First-principles data

ordered Al0.5Ga0.5O in No. 44; MACE-MPA-0 (machine-learned potential) (remark: doubtful: it relaxed to a cell whose proportions differ from the given one's by over 8%); ΔH_mix relative to GaO (Immm) and AlO (Immm) -39.82 meV/atom